When the removal of one surface atom as SiI(g) on mixed H/I-terminated Si(111), made from the one-H-per-top-Si-atom surface by replacing 0.9 H per nm² with I (periodic surface cell, 1.15 nm² in area) is calculated with HSE06//r²SCAN+rVV10 (remark: not checked against measurements; an upper bound), the E_rem, lowest value among the sites found, any ligands sourced from the surface is 6.31 eV.

When the removal of one surface atom as H2O(g) on amorphous InGaZnO4 with 6.0 HF nm⁻² adsorbed on the clean surface (periodic surface cell, 1.16 nm² in area) is calculated with HSE06//r²SCAN+rVV10 (remark: not checked against measurements; a rebuilt layer, which a real surface needn't reach; an upper bound; one patch of a glass that a learned potential made), the E_rem, lowest value among the sites found, any ligands sourced from the surface is 1.39 eV.

When the removal of one surface atom as Cu(g) on initially bare Cu(110), after adsorbing 8.4 H per nm² (0.72 nm² cell) is calculated with RPBE//r²SCAN+rVV10 (remark: not checked against measurements; an upper bound), the E_rem, lowest value among the sites found, any ligands sourced from the surface is 3.17 eV.

When the removal of one surface atom as H2O(g) on rearranged form of hydroxylated hexagonal La2O3(0001), with OH, after adsorbing 6.7 HCl per nm² (1.20 nm² cell) is calculated with HSE06//r²SCAN+rVV10 (remark: not checked against measurements; a rebuilt layer, which a real surface needn't reach; an upper bound), the E_rem, lowest value among the sites found, any ligands sourced from the surface is 0.62 eV.

We ran r²SCAN+rVV10 on the removal of one surface atom as Al(g) on bare Al(110) following oxygen adsorption, 26.7 × 10¹⁴ cm⁻² O added (periodic surface cell, 0.90 nm² in area) (remark: not checked against measurements; a rebuilt layer, which a real surface needn't reach; an upper bound) and found that its E_rem, lowest value among the sites found, any ligands sourced from the surface is 5.72 eV.

When the removal of one surface atom as SH(g) on MoS2 monolayer with an H adatom density of 1.4 nm⁻² (periodic surface cell, 1.40 nm² in area) is calculated with HSE06//r²SCAN+rVV10 (remark: not checked against measurements; an upper bound), the E_rem, lowest value among the sites found, any ligands sourced from the surface is 2.41 eV.

When the removal of one surface atom as Ru(g) on N-adsorbed RuAl(110) (θ = 1.0 N/nm², initially adsorbate-free surface) (periodic surface cell, 1.00 nm² in area) is calculated with rev-vdW-DF2//r²SCAN+rVV10 (remark: not checked against measurements; an upper bound; r2SCAN+rVV10's magnetism here may be an artefact), the E_rem, lowest value among the sites found, any ligands sourced from the surface is 8.52 eV.

We ran HSE06//r²SCAN+rVV10 on the removal of one surface atom as H2O(g) on originally bare (10-10) face of wurtzite-type ZnO after uptake of 6.0 HCl molecules per square nanometer (periodic surface cell, 1.34 nm² in area) (remark: not checked against measurements; an upper bound) and found that its E_rem, lowest value among the sites found, any ligands sourced from the surface is 0.99 eV.

When the removal of one surface atom as GeBr4(g) on initially bare Si0.5Ge0.5(100), with buckled dimers (p(2×2)), after adsorbing 8.2 Br per nm² (periodic surface cell, 1.23 nm² in area) is calculated with HSE06//r²SCAN+rVV10 (remark: not checked against measurements; a rebuilt layer, which a real surface needn't reach; an upper bound; one random arrangement of the alloy), the E_rem, lowest value among the sites found, any ligands sourced from the surface is 2.32 eV.

We ran rev-vdW-DF2//r²SCAN+rVV10 on the removal of one surface atom as AlCl3(g) on HCl/AlN(10-10) (3.2 molecules nm⁻² adsorbed on the clean surface) (periodic surface cell, 0.93 nm² in area) (remark: not checked against measurements; an upper bound) and found that its E_rem, lowest value among the sites found, any ligands sourced from the surface is 7.07 eV.

When the removal of one surface atom as SnF4(g) on fluorinated rutile SnO2(110), with 4.7 terminal F and 4.7 bridging F per nm², after replacing 2.3 O per nm² by 2 F each (1.29 nm² cell) is calculated with HSE06//r²SCAN+rVV10 (remark: not checked against measurements; a rebuilt layer, which a real surface needn't reach; an upper bound; sensitive to the slab's thickness), the E_rem, lowest value among the sites found, any ligands sourced from the surface is 1.61 eV.

We ran r²SCAN+rVV10 on the removal of one surface atom as H2O(g) on OH-terminated MgO(111) (initial bridging hydroxyl density 13.1 nm⁻²) with HF adsorbed at a coverage of 4.4 nm⁻² (periodic surface cell, 0.92 nm² in area) (remark: not checked against measurements; a rebuilt layer, which a real surface needn't reach; an upper bound) and found that its E_rem, lowest value among the sites found, any ligands sourced from the surface is 0.87 eV.

We ran RPBE//r²SCAN+rVV10 on the removal of one surface atom as SiF(g) on 4H-SiC(0001), with one H on each top Si atom, after replacing 1.0 H per nm² by F (periodic surface cell, 0.98 nm² in area) (remark: not checked against measurements; an upper bound; on the hexagonally stacked one of this polytype's two terraces) and found that its E_rem, lowest value among the sites found, any ligands sourced from the surface is 8.52 eV.

When the removal of one surface atom as RuO4(g) on bare Ru(0001) following oxygen adsorption, 23.8 × 10¹⁴ cm⁻² O added (periodic surface cell, 0.76 nm² in area) is calculated with RPBE//r²SCAN+rVV10 (remark: not checked against measurements; a rebuilt layer, which a real surface needn't reach; an upper bound; r2SCAN+rVV10's magnetism here may be an artefact), the E_rem, lowest value among the sites found, any ligands sourced from the surface is -0.03 eV.

We ran r²SCAN+rVV10 on the removal of one surface atom as GeF4(g) on initially clean Ge(100)-p(2×2) with buckled dimers after adsorption of 4.7 F atoms per nm² (periodic surface cell, 1.28 nm² in area) (remark: not checked against measurements; an upper bound) and found that its E_rem, lowest value among the sites found, any ligands sourced from the surface is 3.86 eV.

We ran HSE06//r²SCAN+rVV10 on the removal of one surface atom as H2O(g) on hydroxylated monoclinic HfO2(001), with 7.6 bridging OH per nm², after adsorbing 7.6 HCl per nm² (1.05 nm² cell) (remark: not checked against measurements; an upper bound) and found that its E_rem, lowest value among the sites found, any ligands sourced from the surface is 1.36 eV.

We ran r²SCAN+rVV10 on the removal of one surface atom as IrCl3(g) on bare Ir(111) following chlorine adsorption, 5.2 × 10¹⁴ cm⁻² Cl added (periodic surface cell, 0.76 nm² in area) (remark: not checked against measurements; an upper bound) and found that its E_rem, lowest value among the sites found, any ligands sourced from the surface is 7.97 eV.

When the removal of one surface atom as SiH4(g) on rearranged form of bare C54-TiSi2(001), after adsorbing 23.0 H per nm² (periodic surface cell, 1.57 nm² in area) is calculated with rev-vdW-DF2//r²SCAN+rVV10 (remark: not checked against measurements; a rebuilt layer, which a real surface needn't reach; an upper bound), the E_rem, lowest value among the sites found, any ligands sourced from the surface is 0.84 eV.

When the removal of one surface atom as AlF3(g) on fluorinated α-Al2O3 (0001) slab, 15.3 bridging F per nm², 2.2 O per nm² replaced by 2 F each (periodic surface cell, 1.37 nm² in area) is calculated with rev-vdW-DF2//r²SCAN+rVV10 (remark: not checked against measurements; a rebuilt layer, which a real surface needn't reach; an upper bound), the E_rem, lowest value among the sites found, any ligands sourced from the surface is 2.83 eV.

When the removal of one surface atom as InF3(g) on fluorinated bixbyite In2O3(111) (3.4 bridging F/nm²) after adsorption of 1.1 HF/nm² (periodic surface cell, 1.78 nm² in area) is calculated with r²SCAN+rVV10 (remark: not checked against measurements; a rebuilt layer, which a real surface needn't reach; an upper bound), the E_rem, lowest value among the sites found, any ligands sourced from the surface is 5.96 eV.

When the removal of one surface atom as Mo(g) on initially bare Mo(110), after adsorbing 10.7 N per nm² (0.84 nm² cell) is calculated with RPBE//r²SCAN+rVV10 (remark: not checked against measurements; a rebuilt layer, which a real surface needn't reach; an upper bound), the E_rem, lowest value among the sites found, any ligands sourced from the surface is 5.63 eV.

When the removal of one surface atom as NO(g) on TiN(100) from a bare start, with 11.2 N per nm² substituted, each by 2 O (periodic surface cell, 0.71 nm² in area) is calculated with rev-vdW-DF2//r²SCAN+rVV10 (remark: not checked against measurements; a rebuilt layer, which a real surface needn't reach; an upper bound; r2SCAN+rVV10's magnetism here may be an artefact), the E_rem, lowest value among the sites found, any ligands sourced from the surface is 9.35 eV.

We ran RPBE//r²SCAN+rVV10 on the removal of one surface atom as TiF4(g) on rearranged form of fluorinated rutile TiO2(110), with terminal F and bridging F, after replacing 0.9 O per nm² by 2 F each (periodic surface cell, 1.15 nm² in area) (remark: not checked against measurements; an upper bound; sensitive to the slab's thickness) and found that its E_rem, lowest value among the sites found, any ligands sourced from the surface is 0.67 eV.

We ran RPBE//r²SCAN+rVV10 on the removal of one surface atom as Pt(g) on bare Pt(111) following chlorine adsorption, 5.0 × 10¹⁴ cm⁻² Cl added (periodic surface cell, 0.80 nm² in area) (remark: not checked against measurements; an upper bound) and found that its E_rem, lowest value among the sites found, any ligands sourced from the surface is 4.83 eV.